First-principles data

compound, space group, theory, remark, ω_max(Γ) [cm^-1]
lutetium copper oxide (Lu₃CuO₆), No. 2, r²SCAN+U, without LO-TO splitting, 647
CrTiSbO₆, No. 102, r²SCAN+U, without LO-TO splitting, 798